Calculated properties

DFT-r2SCAN run on ScPtGaAl (Cmc21) finished: plasma frequency = 4.02 eV, rms Fermi velocity = 5.59 ×10⁵ m/s, resistivity times mean free path = 18.0 ×10⁻¹⁶ Ω m², lowest plasma frequency = 3.12 eV, highest plasma frequency = 4.94 eV, resistivity times mean free path along best axis = 12.1 ×10⁻¹⁶ Ω m²
DFT-r2SCAN run on InPt2Y2 (Cmmm, #65) finished: field gradient Vzz (Y) = 4.37 ×10²¹ V/m², field gradient's asymmetry (Y) = 0.48, field gradient Vzz (In) = -19.4 ×10²¹ V/m², field gradient's asymmetry (In) = 0.27, quadrupole coupling size (In) = 362 MHz, highest NQR line (In) = 60.0 MHz
DFT-r2SCAN run on ZrCuS3 (P2_1/m, #11) finished: electrons per atom (filled shells, Cu 3d) = 9.5, band centre from the valence band top (filled shells, Cu 3d) = -2.84 eV, electrons per atom (filled shells, Zr 4d) = 2.6, electrons per atom (filled shells, S 3p) = 4.7, band centre from the valence band top (filled shells, S 3p) = -3.24 eV
r²SCAN+rVV10 run on USrLi2Te4 (P2/m, #10) finished: electron effective mass = 2.70 m_e
DFT-r2SCAN run on Ga2Ni3La2 (Cmcm, #63) finished: resistivity times mean free path along worst axis = 24.2 ×10⁻¹⁶ Ω m²
r²SCAN+rVV10 run on NiLuCsSe3 (P2_1/m, #11) finished: energy above hull = 53 meV/atom, cohesive energy = 4.45 eV/atom, density = 5.73 g/cm³
DFT-r2SCAN run on CsCl-type InRh (Pm-3m, #221) finished: permittivity at 633 nm (ε1) = -0.33, permittivity at 633 nm (ε2) = 17
r²SCAN+U shifted to the HSE06 gap run on MoW2RbO8 (P-3m1, #164) finished: onset of direct absorption at 1 per μm = 2.98 eV, computed onset above band gap = 0.24 eV, onset of direct absorption at 10 per μm = 3.25 eV, direct absorption at 589 nm = 0.00 per μm, efficiency of an ideal solar cell 0.5 μm thick by direct absorption = 4.2 %